DFT results

## amorphous SiO<sub>2</sub> with 4.1 OH/nm², band of the skeletal bend at Si bonded to C and three O (mixed with the symmetric Si-O stretch of O bonded to two Si; the higher in wavenumber of 2 such; one mode per cell) at the reacting site after the step O-H* + SiPh(OMe)3 → O-SiPh(OMe)2* + MeOH, 1.5 nm² surface cell
GGA-PBEsol results
remark: not checked against measurements; one small patch, and a learned potential made the glass; the product may have lower forms; less sure, as it couples to atoms that were held
I<sub>IR</sub> per cell (E ⊥ surface): 2.9 km/mol